First-principles data

| formula | system | theory | remark | result |
|---|---|---|---|---|
| 3-atom tin cluster adsorbed on the α-cristobalite SiO2(101) surface bearing 2.4 trimethylsiloxy and 2.4 OH groups per nm² | lowest-energy structure found, unreacted with the surface | PBEsol | the same calculation in r2SCAN+rVV10 missed its lab check; may include a change of the surface itself; an atom lies within the surface; the program warned about an electronic state; a cluster changed between flat and heaped in this method; the flat form isn't level | binding energy per atom relative to free atoms (positive = bound) 2.09 eV |
| a 6-atom Co cluster on bare monoclinic ZrO2(-111) | lowest form found, unreacted with the surface | HSE06+D3(BJ)//r2SCAN+rVV10 | the same calculation in r2SCAN+rVV10 missed its lab check | binding energy per atom relative to free atoms (positive = bound) 2.50 eV; binding energy relative to separate adsorbed clusters of 4 and 2 atoms (positive if bound) 1.41 eV |